DFT results

[PBE] monoclinic AsNiP [Cc, monoclinic]: E_form = -0.25 eV atom⁻¹